DFT results

Ir4Al5Ge (space group Cmmm, no. 65) by r2SCAN → enthalpy of formation -0.6 eV/atom
TaNbPd (space group P4/nmm) by LDA (remark: doubtful: it includes the strain energy of another functional's geometry) → enthalpy of formation -0.2 eV/atom
NbMoSnC (space group P-3m1, no. 164) by PET-OMAD-S (machine-learned potential) → enthalpy of formation -0.3 eV/atom
SrCaIr2Al6 (space group Amm2, no. 38) by PET-OMat-S (machine-learned potential) → enthalpy of formation -0.5 eV/atom
WNi2Si3 (space group R3m, no. 160) by HSE06 (remark: doubtful: it includes the strain energy of another functional's geometry) → enthalpy of formation -0.1 eV/atom
Li4SiGeS6 (space group P1, no. 1) by r2SCAN → enthalpy of formation -1.1 eV/atom
Sc3Ga (space group Pm-3m) by vdW-DF-cx → enthalpy of formation -0.3 eV/atom
Ba2LaAcO4Br2 (space group Amm2, no. 38) by HSE06 → enthalpy of formation -3.1 eV/atom